Calculations on HfZrSi2O8 [I-4m2] with DFT (LDA) (remark: doubtful: it includes the strain energy of another functional's geometry) yield a formation energy of -3.65 eV/atom.

With DFT-PBEsol, we obtain for rhombohedral AuAgI2 [R3m] a formation energy of -0.19 eV/atom.

With WC, we obtain for monoclinic ordered PbGe0.5Si0.5 [C2/m] (remark: doubtful: it includes the strain energy of another functional's geometry) a formation energy of 0.31 eV/atom.

Calculations on trigonal TiO2 [P3121] with DFT-r2SCAN (remark: doubtful: it includes the strain energy of another functional's geometry) yield a formation energy of -3.22 eV/atom. As measured, TiO2 (rutile, P42/mnm) has a formation enthalpy of -3.26 eV/atom (298.15 K).

With DFT-PBE, we obtain for rhombohedral ordered Mg0.5Zn0.5O [R-3m] (remark: doubtful: it includes the strain energy of another functional's geometry) a formation energy of -1.95 eV/atom.

Calculations on orthorhombic CO2 [Ima2] with MACE-MPA-0+D3(BJ) (machine-learned potential) yield a formation energy of -1.02 eV/atom.

Calculations on trigonal Pb2Si6CGe7 [P3m1] with PET-OMat-S (machine-learned potential) yield a formation energy of 0.32 eV/atom.

Calculations on rhombohedral Ta3Ni4 [R-3] with DFT-r2SCAN yield a formation energy of -0.17 eV/atom.

Calculations on trigonal Mg6S2Se3Te [P3m1] with DFT (LDA) yield a formation energy of -1.25 eV/atom.

Calculations on tetragonal MgLa2O4 [I4/mmm] with DFT-PBE yield a formation energy of -3.18 eV/atom.

Calculations on CaAl2ZrO6 [I-42m] with DFT-PBE yield a formation energy of -3.04 eV/atom.

Calculations on tetragonal Ta2Cu [P4/mmm] with DFT-PBE yield a formation energy of 0.67 eV/atom.

With MACE-MPA-0 (machine-learned potential), we obtain for trigonal TiSi2C3 [P3m1] a formation energy of -0.14 eV/atom.

Calculations on hexagonal Ni3AlBi [P-6m2] with DFT (LDA) yield a formation energy of 0.05 eV/atom.

With DFT-r2SCAN, we obtain for a sheet of SnTiS2Se2 a formation energy of -0.85 eV/atom.

Calculations on orthorhombic Hf3V2Ga6 [Pmmn] with DFT-PBE yield a formation energy of -0.41 eV/atom.